| Formula | Symmetry | System | Theory | Result |
|---|---|---|---|---|
| Bi1 Ga1 Sn2 | I-42d, tetragonal | - | derived from Boltzmann transport at a constant relaxation time (r2SCAN's bands fitted to HSE06's, with spin-orbit coupling), and from Boltzmann transport with scattering in proportion to the density of states (r2SCAN's bands fitted to HSE06's, with spin-orbit coupling) | Seebeck coefficient without doping at 300 K on which both models agree -19 μV/K |
| Ag1 In2 Na1 Se4 | R3m, rhombohedral | - | Boltzmann equation in r2SCAN+rVV10 | mean width of the phonons, as a share of their frequency, at 300 K by the Boltzmann equation in r2SCAN 12.48 % |
| Ge3 S8 Si1 | P-42m, tetragonal | - | ensemble Monte Carlo (on r2SCAN's valleys corrected by HSE06) | drift velocity of electrons at 100 kV/cm 1.10 10⁷ cm/s |
| Al1 C2 N1 Si2 | R3m, rhombohedral | - | r2SCAN meta-GGA | energy of formation -0.71 eV/atom |
| La2 O12 Tl1 V1 W2 | P-1, triclinic | temperature: 300 | Boltzmann equation in PET-MAD, on a structure that the potential relaxed and DFT didn't | share of the lattice thermal conductivity that is tunnelling between modes at 300 K by the Boltzmann equation in a learned potential 56.32 %; share of the heat-carrying phonons' scattering that is by four-phonon collisions at 300 K by the Boltzmann equation in a learned potential 11.7 %; free path beyond which half of the heat is carried at 300 K by the Boltzmann equation in a learned potential 1.1 nm; lattice thermal conductivity along a at 300 K by the Boltzmann equation in a learned potential 1.01 W/(m K); lattice thermal conductivity along b at 300 K by the Boltzmann equation in a learned potential 0.78 W/(m K); lattice thermal conductivity along c at 300 K by the Boltzmann equation in a learned potential 0.57 W/(m K) |
| B1 Cu2 N1 | P-3m1, trigonal | start: PBEsol | G0W0 from PBEsol | lifetime of electrons at 2 eV by G0W0 from PBEsol 10.6 fs; inelastic mean free path of electrons at 2 eV by G0W0 from PBEsol 9.4 nm; lifetime of holes at 2 eV by G0W0 from PBEsol 16.3 fs; inelastic mean free path of holes at 2 eV by G0W0 from PBEsol 2.2 nm; inelastic mean free path of electrons at 5 eV by G0W0 from PBEsol 2.4 nm |
| F6 Ga1 In2 Li1 | Fm-3m, cubic | - | r2SCAN meta-GGA | density 5.08 g/cm³; energy above competing phases 60 meV/atom; cohesive energy 3.92 eV/atom |
| B6 Be1 Si1 Zr4 | Pmm2, orthorhombic | - | r2SCAN meta-GGA | density 5.71 g/cm³; energy above competing phases 108 meV/atom; cohesive energy 6.58 eV/atom; states at Fermi level 0.12 per eV per atom |
| Ba3 La4 O9(10-17) slab | R3, rhombohedral | - | r2SCAN meta-GGA | surface energy 0.75 J/m2 |
| Ag2SnTeSe2 | Cmc21 | - | HSE06+D3 | volume 28.3 Å³/atom |
| B2 Be1 Ge1 P4 | I-4, tetragonal | - | r2SCAN meta-GGA | bulk modulus 125 GPa |
| Ba12 Co1 Hf10 Nb1 O36 | R3m, rhombohedral | - | r2SCAN+rVV10 | density 7.99 g/cm³; energy above competing phases 27 meV/atom; cohesive energy 7.02 eV/atom |